Calculated properties

With r2SCAN, we obtain for the W 4f core level of monoclinic wolframite-type CuWO4 [P2/c] (reference: tungsten, in space group 229) a binding energy from the valence band top of 33.41 eV, a binding energy shift of 2.01 eV, an initial state part of the shift of 0.87 eV and a screening part of the shift of 1.14 eV.
With r2SCAN, we obtain for the Rb 3d core level of Rb2Hg3Te4 [Pbcn] (reference: rubidium, in space group 229) a binding energy from the valence band top of 110.13 eV, a binding energy shift of -1.87 eV, an initial state part of the shift of -2.54 eV and a screening part of the shift of 0.68 eV.
Calculations on the P 2p3/2 core level of Sr3Cu3(PO4)4 [P2_1/c] with HSE06 yield a binding energy from the valence band top of 130.21 eV.
With HSE06, we obtain for the Sc 2p3/2 core level of BiScUO6 [P-31c] a binding energy from the valence band top of 398.47 eV.
With r2SCAN, we obtain for the O 1s core level of monoclinic fergusonite lutetium orthoniobate (reference: IrO2, in space group 136) a binding energy from the valence band top of 527.91 eV, a binding energy shift of -2.09 eV, an initial state part of the shift of -3.52 eV and a screening part of the shift of 1.43 eV.
Calculations on the Si 2p core level of ordered Ge0.25Si0.75 [P-4m2] (reference: silicon, in space group 227) with r2SCAN yield a binding energy from the valence band top of 99.00 eV, a binding energy shift of 0.21 eV, an initial state part of the shift of 0.27 eV and a screening part of the shift of -0.06 eV.
With HSE06, we obtain for the Te 3d5/2 core level of rock-salt barium monotelluride a binding energy from the valence band top of 568.02 eV.
With HSE06, we obtain for the Pt 4f7/2 core level of TlPt2Se3 [P-3m1] a binding energy from the valence band top of 70.88 eV.
Calculations on the Ge 3d5/2 core level of B20 RuGe [P2_13] with HSE06 yield a binding energy from the valence band top of 28.95 eV.
Calculations on the N 1s core level of wurtzite aluminium nitride with HSE06 yield a binding energy from the valence band top of 393.85 eV.
With r2SCAN, we obtain for the Tl 4f core level of TlCaCo2Cl8 [P-1] (reference: thallium, in space group 194) a binding energy from the valence band top of 117.38 eV, a binding energy shift of -0.42 eV, an initial state part of the shift of -1.86 eV and a screening part of the shift of 1.43 eV.
With HSE06, we obtain for the O 1s core level of indium orthovanadate [C2/m] a binding energy from the valence band top of 526.80 eV.